First-principles data

Within ωB97M-V//ωB97X-D3(BJ), gaseous CHF2CFCF3 (remark: not checked against measurements) is found to have an adiabatic electron affinity E$_{ea}$ of 2.36 eV.

gaseous SnH3(OMe) (name: trihydrido(methoxo)tin) was studied in CCSD(T)//ωB97X-D3(BJ) (remark: not checked against measurements; the ion is at best metastable), where its adiabatic electron affinity E$_{ea}$ equals -0.04 eV and its anion vertical detachment energy equals 1.49 eV.

gaseous ZrCpBr2 (name: dibromo(cyclopentadienyl)zirconium) was studied in ωB97M-V//ωB97X-D3(BJ) (remark: not checked against measurements; a ground state's spin is unsure), where its adiabatic electron affinity E$_{ea}$ equals 1.12 eV and its anion vertical detachment energy equals 1.28 eV.

Within ωB97M-V//ωB97X-D3(BJ), gaseous c-C4H2F6 (name: 1,1,2,2,3,3-hexafluorocyclobutane) (remark: not checked against measurements; the ion is at best metastable) is found to have an adiabatic electron affinity with substantial bond lengthening in the anion of -0.30 eV and an anion VDE (highly stretched anion) of 2.69 eV.

gaseous Si(tBu)F2 (name: (tert-butyl)difluorosilicon) was studied in PBE0-D3(BJ)//ωB97X-D3(BJ) (remark: this method's mean absolute error is over its lab check's limit), where its adiabatic electron affinity E$_{ea}$ equals 1.59 eV.

Within r2SCAN-D4//ωB97X-D3(BJ), gaseous BiI (name: bismuth monoiodide) (remark: not checked against measurements; a ground state's spin is unsure) is found to have an adiabatic electron affinity E$_{ea}$ of 1.68 eV.

Within ωB97M-V//ωB97X-D3(BJ), gaseous Ir(dmae) (name: (2-dimethylaminoethoxo)iridium) (remark: not checked against measurements; a ground state's spin is unsure) is found to have an adiabatic electron affinity E$_{ea}$ of 0.58 eV and an anion vertical detachment energy of 0.89 eV.

gaseous BCl2(NH2) (name: aminodichloroborane) was studied in PBE0-D3(BJ)//ωB97X-D3(BJ) (remark: not checked against measurements; the ion is at best metastable; a dipole-bound anion wouldn't show in this basis), where its adiabatic electron affinity E$_{ea}$ equals -0.58 eV.

Within PBE0-D3(BJ)//ωB97X-D3(BJ), gaseous Si(iBu)Cl3 (name: trichloro(isobutyl)silane) (remark: this method's mean absolute error is over its lab check's limit) is found to have an adiabatic electron affinity E$_{ea}$ of 0.40 eV.

gaseous AlMe2(OSiMe3) (name: dimethyl(trimethylsiloxo)aluminium) was studied in r2SCAN-D4//ωB97X-D3(BJ) (remark: not checked against measurements; the ion is at best metastable), where its adiabatic electron affinity E$_{ea}$ equals 0.16 eV and its anion vertical detachment energy equals 1.02 eV.

Within ωB97M-V//ωB97X-D3(BJ), gaseous YCl2(C2H4) (name: dichloro(ethylene)yttrium) (remark: not checked against measurements) is found to have an adiabatic electron affinity E$_{ea}$ of 1.82 eV.

Within ωB97M-V//ωB97X-D3(BJ), gaseous SiMeCl3 (name: trichloro(methyl)silane) is found to have an adiabatic electron affinity E$_{ea}$ of 0.22 eV.

Within ωB97M-V//ωB97X-D3(BJ), gaseous SiBr(NMe2)3 (name: bromotris(dimethylamino)silane) (remark: not checked against measurements; the ion is at best metastable; a dipole-bound anion wouldn't show in this basis) is found to have an adiabatic electron affinity E$_{ea}$ of -0.72 eV.

Within PBE0-D3(BJ)//ωB97X-D3(BJ), gaseous Si(CH2tBu)F3 (name: trifluoro(neopentyl)silane) (remark: this method's mean absolute error is over its lab check's limit; the ion is at best metastable; a dipole-bound anion wouldn't show in this basis) is found to have an adiabatic electron affinity E$_{ea}$ of -0.74 eV.

gaseous CH3CH2SS was studied in ωB97M-V//ωB97X-D3(BJ) (remark: not checked against measurements), where its adiabatic electron affinity E$_{ea}$ equals 1.73 eV.

Within PBE0-D3(BJ)//ωB97X-D3(BJ), gaseous AlHCl2 (name: dichlorohydridoaluminium) (remark: not checked against measurements) is found to have an adiabatic electron affinity E$_{ea}$ of 1.05 eV and an anion vertical detachment energy of 2.11 eV.

Within PBE0-D3(BJ)//ωB97X-D3(BJ), gaseous SiMe2(CF3) (name: dimethyl(trifluoromethyl)silicon) (remark: this method's mean absolute error is over its lab check's limit) is found to have an adiabatic electron affinity E$_{ea}$ of 1.56 eV.

Within ωB97M-V//ωB97X-D3(BJ), gaseous Cu(OH2) (name: aquacopper) (remark: not checked against measurements) is found to have an adiabatic electron affinity (anion is a weakly bound complex of fragments) of 1.32 eV.

gaseous BCl(NSi2H6) (name: chloro(disilylamido)boron) was studied in ωB97M-V//ωB97X-D3(BJ) (remark: not checked against measurements), where its AEA with rearrangement upon electron attachment equals 2.69 eV.

gaseous Me2SO2 (name: dimethyl sulfone) was studied in B2GP-PLYP-D3(BJ)//ωB97X-D3(BJ) (remark: not checked against measurements; the ion is at best metastable; a dipole-bound anion wouldn't show in this basis), where its adiabatic electron affinity (anion is a weakly bound complex of fragments) equals -0.39 eV.

Within B2GP-PLYP-D3(BJ)//ωB97X-D3(BJ), gaseous ZrCpMe2 (name: (cyclopentadienyl)dimethylzirconium) (remark: not checked against measurements; a ground state's spin is unsure) is found to have an adiabatic electron affinity E$_{ea}$ of 0.39 eV and an anion vertical detachment energy of 0.45 eV.

Within ωB97M-V//ωB97X-D3(BJ), gaseous CH3NHCHCH3 (remark: not checked against measurements; the ion is at best metastable) is found to have an adiabatic electron affinity E$_{ea}$ of -0.45 eV.

gaseous SiClBr3 (name: tribromochlorosilane) was studied in ωB97M-V//ωB97X-D3(BJ) (remark: not checked against measurements), where its adiabatic electron affinity E$_{ea}$ equals 1.13 eV and its anion vertical detachment energy equals 2.88 eV.

gaseous PtI2 (name: platinum diiodide) was studied in PBE0-D3(BJ)//ωB97X-D3(BJ) (remark: not checked against measurements), where its adiabatic electron affinity E$_{ea}$ equals 3.44 eV.

Within B2GP-PLYP-D3(BJ)//ωB97X-D3(BJ), gaseous NiMe (name: methylnickel) (remark: not checked against measurements; spin-contaminated; a ground state's spin is unsure) is found to have an adiabatic electron affinity E$_{ea}$ of 0.52 eV.

Within ωB97M-V//ωB97X-D3(BJ), gaseous TiCl2(OH) (name: dichloro(hydroxo)titanium) (remark: not checked against measurements; a structure keeps a stray imaginary mode) is found to have an adiabatic electron affinity E$_{ea}$ of 1.45 eV and an anion vertical detachment energy of 1.88 eV.

gaseous AuI2 (name: gold diiodide) was studied in ωB97M-V//ωB97X-D3(BJ) (remark: not checked against measurements; includes a large, rough spin-orbit shift), where its adiabatic electron affinity E$_{ea}$ equals 4.25 eV.

gaseous As(CF3)3 (name: tris(trifluoromethyl)arsine) was studied in ωB97M-V//ωB97X-D3(BJ) (remark: not checked against measurements), where its adiabatic electron affinity E$_{ea}$ equals 0.87 eV and its anion vertical detachment energy equals 2.93 eV.

Within ωB97M-V//ωB97X-D3(BJ), gaseous CF3CF=CHF (name: (Z)-1,2,3,3,3-pentafluoropropene) (remark: the ion is twisted about the double bond; the ion is at best metastable) is found to have an adiabatic electron affinity E$_{ea}$ of -0.04 eV.

gaseous Si(nPr)Cl3 (name: trichloro(propyl)silane) was studied in CCSD(T)//ωB97X-D3(BJ), where its adiabatic electron affinity E$_{ea}$ equals 0.23 eV.

Within PBE0-D3(BJ)//ωB97X-D3(BJ), gaseous GaMe2(nPr) (name: dimethyl(propyl)gallium) (remark: not checked against measurements; the ion is at best metastable) is found to have an adiabatic electron affinity E$_{ea}$ of -0.07 eV and an anion vertical detachment energy of 0.70 eV.

Within B2GP-PLYP-D3(BJ)//ωB97X-D3(BJ), gaseous Sr(C5Me5)2 (name: bis(pentamethylcyclopentadienyl)strontium) (remark: not checked against measurements; more diffuse functions might bind the anion more) is found to have an adiabatic electron affinity E$_{ea}$ of 0.25 eV and an anion vertical detachment energy of 0.32 eV.